Task: estimate the PET-OMAD-S (machine-learned potential) result for intermetallic Sc3RhAu2 (P-3m1).
Answer: E_f -0.85 eV atom⁻¹

Task: estimate the rev-vdW-DF2 result for defect chalcopyrite zinc aluminum selenide.
Answer: E_f -0.85 eV atom⁻¹

Task: estimate the r²SCAN result for AlZrC2 (aluminum zirconium carbide) (R-3m).
Answer: E_f -0.18 eV atom⁻¹

Q: What does PET-OMat-S (machine-learned potential) give for Mo3TiN4 (molybdenum titanium nitride) (Pm-3m)?
A: The E_f is -0.53 eV atom⁻¹.

Q: What does GGA-PBEsol give for ScYN2 (scandium yttrium nitride) (R3m)?
A: The E_f is -1.61 eV atom⁻¹.

Task: estimate the GGA-PBE result for TiTaNb2C4 (P4/mmm) (remark: doubtful: it includes the strain energy of another functional's geometry).
Answer: E_f -0.72 eV atom⁻¹

Q: What does SCAN give for Heusler ScPd2In (Fm-3m) (remark: doubtful: it includes the strain energy of another functional's geometry)?
A: The E_f is -0.94 eV atom⁻¹.

Q: What does DFT-LDA give for TiRuNiSi2 (titanium ruthenium nickel silicide) (I-4m2)?
A: The E_f is -0.62 eV atom⁻¹.

Q: What does GGA-PBEsol give for intermetallic NbPt (P63/mmc)?
A: The E_f is -0.10 eV atom⁻¹.

Task: estimate the SCAN result for Y2InN3 (yttrium indium nitride) (P-3m1) (remark: doubtful: it includes the strain energy of another functional's geometry).
Answer: E_f -1.30 eV atom⁻¹

Task: estimate the r²SCAN result for RbLuS2 (rubidium lutetium sulfide) (R-3m) (remark: doubtful: it includes the strain energy of another functional's geometry).
Answer: E_f -2.11 eV atom⁻¹

Task: estimate the GGA-PBE result for BiScAl2N4 (bismuth scandium aluminum nitride) (R-3m) (remark: doubtful: it includes the strain energy of another functional's geometry).
Answer: E_f -0.83 eV atom⁻¹

Task: estimate the PET-MAD-S 1.6 (machine-learned potential) result for NbAlC (niobium aluminum carbide) (P4/nmm).
Answer: E_f -0.36 eV atom⁻¹

Q: What does PET-OMat-S (machine-learned potential) give for NiAl3 (P-6m2)?
A: The E_f is -0.20 eV atom⁻¹.
Measurements on NiAl3 (ε, Pnma) find a formation enthalpy of -152 kJ/mol (298 K).

Q: What does DFT-LDA give for Mg3S2 (magnesium sulfide) (R32)?
A: The E_f is -0.66 eV atom⁻¹.

Task: estimate the MACE-MPA-0 (machine-learned potential) result for intermetallic CuIr (P4/mmm).
Answer: E_f 0.26 eV atom⁻¹

Task: estimate the rev-vdW-DF2 result for HfPdSi (hafnium palladium silicide) (F-43m).
Answer: E_f -0.73 eV atom⁻¹

Task: estimate the PET-OMAD-S (machine-learned potential) result for NbZr3N4 (niobium zirconium nitride) (P-6m2).
Answer: E_f -1.79 eV atom⁻¹

Task: estimate the r²SCAN result for HfZr3N4 (P-6m2).
Answer: E_f -1.89 eV atom⁻¹

Q: What does r²SCAN give for insoluble anhydrite (calcium sulphate)?
A: The E_f is -2.44 eV atom⁻¹.
When it is measured, the formation enthalpy is -1425.2 kJ/mol (single crystal, 298 K).

Task: estimate the DFT-LDA result for zinc(II) selenide (ZnSe).
Answer: E_f -0.58 eV atom⁻¹
When it is measured, the formation enthalpy is -164.5 kJ/mol (α, 298.15 K, vapour pressure).

Q: What does GGA-PBEsol give for ordered Cd0.5Hg0.5Se (P3m1)?
A: The E_f is -0.37 eV atom⁻¹.

Task: estimate the GGA-PBEsol result for HfZrTiN3 (hafnium zirconium titanium nitride) (I4mm).
Answer: E_f -1.87 eV atom⁻¹

Task: estimate the MACE-MPA-0 (machine-learned potential) result for Zr3MoAl2N2 (zirconium molybdenum aluminum nitride) (P3m1).
Answer: E_f -0.84 eV atom⁻¹